Calculations on C12H24CdCl6N4O2 (P-1, triclinic) with r²SCAN+rVV10 yield a shear modulus of 7.1 GPa, a Young's modulus of 19.2 GPa, a Poisson ratio of 0.34, a density of 1.89 g/cm³, a hydrostatic bulk modulus of 18.0 GPa and a universal anisotropy index of 2.8.
With r2SCAN, we obtain for SrMg2Ag4 (I4/mmm, tetragonal) a shear modulus of 22.1 GPa, a Young's modulus of 58.6 GPa, a Poisson ratio of 0.33, a density of 6.33 g/cm³, a hydrostatic bulk modulus of 57.1 GPa and a universal anisotropy index of 0.43.